We ran PBEsol on Mg2CdP2 in P3m1 (remark: doubtful) and found that its mean electronic dielectric constant ε∞ is 11.88 and its n_avg (long-wavelength limit, mean over directions) is 3.447.
When In₂Ga₅P₇ in R3m is calculated with PBEsol (remark: doubtful), the mean electronic dielectric constant ε∞ is 11.00, the mean κ_lat (T = 300 K) is 34.00 W/(m·K), the basal-plane (⊥ c) lattice thermal conductivity at T = 300 K is 40.09 W/(m·K), the lattice thermal conductivity in the c direction at 300 K is 21.83 W/(m·K), the directionally averaged lattice thermal conductivity at 300 K without isotope scattering is 35.46 W/(m·K) and the n_avg (long-wavelength limit, mean over directions) is 3.317.
We ran PBEsol on ZnGa₂SnN₄ in I4̄ (remark: doubtful) and found that its mean electronic dielectric constant ε∞ is 7.306, its mean κ_lat (T = 300 K) is 61.26 W/(m·K), its basal-plane (⊥ c) lattice thermal conductivity at T = 300 K is 61.04 W/(m·K), its lattice thermal conductivity in the c direction at 300 K is 61.69 W/(m·K), its directionally averaged lattice thermal conductivity at 300 K without isotope scattering is 68.98 W/(m·K) and its n_avg (long-wavelength limit, mean over directions) is 2.703.
Measurements on CaMoO4 (I41/a) find a refractive index of 1.97 and a size of the birefringence of 0.011 (powellite, at 589 nm). When scheelite-type CaMoO4 in I41/a is calculated with PBEsol, the mean electronic dielectric constant ε∞ is 4.079, the n_avg (long-wavelength limit, mean over directions) is 2.020 and the linear birefringence (e-ray index minus o-ray index) is 0.012.